With SevenNet-l3i5+D3(BJ) (machine-learned potential), we obtain for KLiTa2O6 [R3] (at 6 GPa) a mean atomic volume of 12 Å³/atom.